Calculated properties

AMSET without the carriers' screening of phonons (r2SCAN's bands fitted to HSE06's, with spin-orbit coupling) predicts that La6UO12 (space group No. 148) has a μn at 900 K from AMSET of 0.0 cm2/V·s, an AMSET-calculated power factor (PF) at 900 K, maximised over electron concentration of 0.0 μW/(cm K²), a Seebeck coefficient calculated with AMSET at 900 K and an electron concentration of 10¹⁹ cm⁻³ of -548 uV/K, a peak n-type ZT at 900 K with an assumed lattice thermal conductivity of 0.00, an electron drift mobility along the second-best axis at T = 900 K from AMSET of 0.0 cm2/V·s and a Fröhlich scattering rate for electrons in the pristine material at 900 K of 0.1 per ps.
AMSET without the carriers' screening of phonons (r2SCAN's bands fitted to HSE06's, with spin-orbit coupling) predicts that spinel ZnGa2O4 (space group Fd-3m) has a μn at 900 K from AMSET of 20 cm2/V·s, an AMSET-calculated power factor (PF) at 900 K, maximised over electron concentration of 2.7 μW/(cm K²), a Seebeck coefficient calculated with AMSET at 900 K and an electron concentration of 10¹⁹ cm⁻³ of -257 uV/K, a peak n-type ZT at 900 K with an assumed lattice thermal conductivity of 0.20, an electron drift mobility along the second-best axis at T = 900 K from AMSET of 20 cm2/V·s and a Fröhlich scattering rate for electrons in the pristine material at 900 K of 292.4 per ps.
AMSET without the carriers' screening of phonons (r2SCAN's bands fitted to HSE06's, with spin-orbit coupling) predicts that La2ZnO4 (space group No. 62) has a μn at 900 K from AMSET of 4 cm2/V·s, an AMSET-calculated power factor (PF) at 900 K, maximised over electron concentration of 1.5 μW/(cm K²), a Seebeck coefficient calculated with AMSET at 900 K and an electron concentration of 10¹⁹ cm⁻³ of -347 uV/K, a peak n-type ZT at 900 K with an assumed lattice thermal conductivity of 0.12, an electron drift mobility along the second-best axis at T = 900 K from AMSET of 4 cm2/V·s and a Fröhlich scattering rate for electrons in the pristine material at 900 K of 659.6 per ps.
AMSET without the carriers' screening of phonons (r2SCAN's bands fitted to HSE06's, with spin-orbit coupling) predicts that HgGeN2 (space group No. 33) has a μn at 900 K from AMSET of 77 cm2/V·s, an AMSET-calculated power factor (PF) at 900 K, maximised over electron concentration of 4.6 μW/(cm K²), a Seebeck coefficient calculated with AMSET at 900 K and an electron concentration of 10¹⁹ cm⁻³ of -199 uV/K, a peak n-type ZT at 900 K with an assumed lattice thermal conductivity of 0.32, an electron drift mobility along the second-best axis at T = 900 K from AMSET of 78 cm2/V·s and a Fröhlich scattering rate for electrons in the pristine material at 900 K of 130.5 per ps.
AMSET without the carriers' screening of phonons (r2SCAN's bands fitted to HSE06's, with spin-orbit coupling) predicts that Mg4Se3S (space group R3m) has a μn at 900 K from AMSET of 31 cm2/V·s, an AMSET-calculated power factor (PF) at 900 K, maximised over electron concentration of 3.7 μW/(cm K²), a Seebeck coefficient calculated with AMSET at 900 K and an electron concentration of 10¹⁹ cm⁻³ of -253 uV/K, a peak n-type ZT at 900 K with an assumed lattice thermal conductivity of 0.26, an electron drift mobility along the second-best axis at T = 900 K from AMSET of 32 cm2/V·s and a Fröhlich scattering rate for electrons in the pristine material at 900 K of 217.0 per ps.
AMSET without the carriers' screening of phonons (r2SCAN's bands fitted to HSE06's, with spin-orbit coupling) gives Y4Ga4O11 (space group No. 1) a μn at 900 K from AMSET of 3 cm2/V·s, an AMSET-calculated power factor (PF) at 900 K, maximised over electron concentration of 2.8 μW/(cm K²), a Seebeck coefficient calculated with AMSET at 900 K and an electron concentration of 10¹⁹ cm⁻³ of -425 uV/K, a peak n-type ZT at 900 K with an assumed lattice thermal conductivity of 0.22, an electron drift mobility along the second-best axis at T = 900 K from AMSET of 2 cm2/V·s and a Fröhlich scattering rate for electrons in the pristine material at 900 K of 614.3 per ps.
AMSET without the carriers' screening of phonons (r2SCAN's bands fitted to HSE06's, with spin-orbit coupling) predicts that sodium metagermanate (space group No. 36) has a μn at 900 K from AMSET of 6 cm2/V·s, an AMSET-calculated power factor (PF) at 900 K, maximised over electron concentration of 2.0 μW/(cm K²), a Seebeck coefficient calculated with AMSET at 900 K and an electron concentration of 10¹⁹ cm⁻³ of -324 uV/K, a peak n-type ZT at 900 K with an assumed lattice thermal conductivity of 0.15, an electron drift mobility along the second-best axis at T = 900 K from AMSET of 6 cm2/V·s and a Fröhlich scattering rate for electrons in the pristine material at 900 K of 582.2 per ps.
AMSET without the carriers' screening of phonons (r2SCAN's bands fitted to HSE06's, with spin-orbit coupling) predicts that ordered MgSn0.5Ge0.5N2 (space group No. 31) has a μn at 900 K from AMSET of 55 cm2/V·s, an AMSET-calculated power factor (PF) at 900 K, maximised over electron concentration of 4.5 μW/(cm K²), a Seebeck coefficient calculated with AMSET at 900 K and an electron concentration of 10¹⁹ cm⁻³ of -231 uV/K, a peak n-type ZT at 900 K with an assumed lattice thermal conductivity of 0.31, an electron drift mobility along the second-best axis at T = 900 K from AMSET of 50 cm2/V·s and a Fröhlich scattering rate for electrons in the pristine material at 900 K of 122.6 per ps.
AMSET without the carriers' screening of phonons (r2SCAN's bands fitted to HSE06's, with spin-orbit coupling) predicts that Zn4SeS3 (space group R3m) has a μn at 900 K from AMSET of 51 cm2/V·s, an AMSET-calculated power factor (PF) at 900 K, maximised over electron concentration of 4.6 μW/(cm K²), a Seebeck coefficient calculated with AMSET at 900 K and an electron concentration of 10¹⁹ cm⁻³ of -233 uV/K, a peak n-type ZT at 900 K with an assumed lattice thermal conductivity of 0.32, an electron drift mobility along the second-best axis at T = 900 K from AMSET of 52 cm2/V·s and a Fröhlich scattering rate for electrons in the pristine material at 900 K of 152.8 per ps.
AMSET without the carriers' screening of phonons (r2SCAN's bands fitted to HSE06's, with spin-orbit coupling) predicts that Mg14CdZnO16 (space group P4/mmm) has a μn at 900 K from AMSET of 12 cm2/V·s, an AMSET-calculated power factor (PF) at 900 K, maximised over electron concentration of 2.0 μW/(cm K²), a Seebeck coefficient calculated with AMSET at 900 K and an electron concentration of 10¹⁹ cm⁻³ of -274 uV/K, a peak n-type ZT at 900 K with an assumed lattice thermal conductivity of 0.15, an electron drift mobility along the second-best axis at T = 900 K from AMSET of 11 cm2/V·s and a Fröhlich scattering rate for electrons in the pristine material at 900 K of 405.7 per ps.
AMSET without the carriers' screening of phonons (r2SCAN's bands fitted to HSE06's, with spin-orbit coupling) predicts that Ba2ZnSe3 (space group No. 62) has a μn at 900 K from AMSET of 8 cm2/V·s, an AMSET-calculated power factor (PF) at 900 K, maximised over electron concentration of 4.6 μW/(cm K²), a Seebeck coefficient calculated with AMSET at 900 K and an electron concentration of 10¹⁹ cm⁻³ of -384 uV/K, a peak n-type ZT at 900 K with an assumed lattice thermal conductivity of 0.34, an electron drift mobility along the second-best axis at T = 900 K from AMSET of 6 cm2/V·s and a Fröhlich scattering rate for electrons in the pristine material at 900 K of 446.8 per ps.
AMSET without the carriers' screening of phonons (r2SCAN's bands fitted to HSE06's, with spin-orbit coupling) predicts that BaGa4O7 (space group No. 15) has a μn at 900 K from AMSET of 7 cm2/V·s, an AMSET-calculated power factor (PF) at 900 K, maximised over electron concentration of 1.9 μW/(cm K²), a Seebeck coefficient calculated with AMSET at 900 K and an electron concentration of 10¹⁹ cm⁻³ of -312 uV/K, a peak n-type ZT at 900 K with an assumed lattice thermal conductivity of 0.15, an electron drift mobility along the second-best axis at T = 900 K from AMSET of 7 cm2/V·s and a Fröhlich scattering rate for electrons in the pristine material at 900 K of 642.1 per ps.